DFT results

[ωB97M-V//r2SCAN+rVV10 with a CCSD(T) cluster correction] Si(100)-(2×1) passivated with one H per dimer atom (two per dimer), etch step (*Si)2(*SiH)SiF + HF(g) + HF(g) → (*Si)2SiF2 + *SiH2 + HF(g) (HF breaking the Si-Si dimer bond, with a second HF as the proton's relay), 1.18 nm² supercell (remark: r2SCAN+rVV10 missed its lab check on barriers; other bonds change too): transition-state energy relative to the adsorbed products = 0.92 eV
[RPBE//r2SCAN+rVV10] α-quartz SiO2(0001) with 9.7 F per nm², etch step (*O)SiF3 + HF(g) + H2O(g) → *OH + H2O(g) + SiF4(g) (HF breaking the last Si-O back bond, with H2O as the proton's relay; once the site has reacted with 1 HF), 1.44 nm² cell (remark: r2SCAN+rVV10 missed its lab check on barriers; a higher saddle may lie on the way; the saddle covers only a later part of the step; the saddle covers only part of the step): backward activation energy Ea,b (adsorbed products as reference) = 2.19 eV
[LC-ωPBE] silicon dangling bond with three oxygen back bonds near the interface between SiO2 and Si(001) (model 3), 3.6 Å into the amorphous SiO2 from interface 2, total charge 0, reaction: Si• + NH3 → Si-NH2 + H (remark: one path at one site in one model; the bonds that change differ from those named; the products have a lower arrangement; not checked against measurements): barrier height for the reverse reaction = 0.58 eV
[r2SCAN+rVV10] otherwise H-covered Si(001)-2×1, reaction Ge2H6(g) → GeH3* + GeH3* (dissociative adsorption; GeH3 goes to the Si atom and GeH3 to the Ge atom) at the two atoms of one dimer (bare Si and bare Ge), 2.36 nm² cell (remark: this method missed its lab check on barriers; a lower path may exist; other bonds change too; the product isn't quite the equation's): activation energy for the back reaction = 1.28 eV